First-principles data

compound & case & theory & remark & result \\
\hline
reduced-density amorphous InGaZnO4 (ρ = 5.24 g cm⁻³) & metal atom (of those within 4 Å) whose 1s level changes most at interstitial H (charge +1) & r²SCAN ΔSCF & not checked against measurements; a learned potential made the glass; some sites include a lasting rearrangement of the glass & scatter (1σ) of the core-level Zn 2p binding-energy shift (over 16 sites where that is Zn) 0.30 eV \\
amorphous ternary oxide containing indium and zinc in a mole ratio of 1 to 1 & metal with a share of the trapped electrons at an O vacancy holding one H (charge -1; with two electrons trapped on metals) & HSE06 ΔSCF on r²SCAN geometries & not checked against measurements; a learned potential made the glass; most sites may ionize in a larger cell; most sites are probably less stable than at charge +1 & scatter (1σ) of the core-level Zn 2p binding-energy shift (over 7 sites where that is Zn) 0.34 eV \\
amorphous ternary oxide containing gallium and zinc in a mole ratio of 2 to 1 & metal with a share of the trapped electrons at interstitial H (charge -1; with two electrons trapped on metals) & HSE06 ΔSCF on r²SCAN geometries & not checked against measurements; a learned potential made the glass; some sites may ionize in a larger cell; some sites aren't minima in HSE06; most sites include a lasting rearrangement of the glass & scatter (1σ) of the core-level Zn 2p binding-energy shift (over 21 sites where that is Zn) 0.34 eV \\